Computed values

Calculations on an O atom (bonded to 1 In and 2 Ga; 3.12 Å from the defect) at an O vacancy (charge 0; the missing O was bonded to 1 In, 1 Ga and 2 Zn; nearest metals Ga at 1.7 Å, Zn at 1.8 Å, Zn at 2.3 Å, In at 2.4 Å and Zn at 3.2 Å) in am-InGaZnO$_{4}$ with r2SCAN (remark: not checked against measurements; a learned potential made the glass; with the core hole its sign may differ) yield an initial-state chemical shift of the O 1s binding energy from its mean in the defect-free film of 0.04 eV and an initial-state ΔBE(O 1s) vs. the same atom without the defect of -0.43 eV.